DFT results

| Compound | Symmetry | System | Functional | Nearest-neighbor Ni-N distance (charge state 0) [Å] | Ni displacement from the ideal lattice site, charge state 0 [Å] | Nearest-neighbor Ni-N distance (charge state -1) [Å] | Ni displacement from the ideal lattice site, charge state -1 [Å] |
|---|---|---|---|---|---|---|---|
| YAl₃N₄ | Cm, no. 8 | Ni incorporated on the Y sublattice, an ordered alloy | DD-RSH-CAM | 1.88 | 0.03 | 2.00 | 0.04 |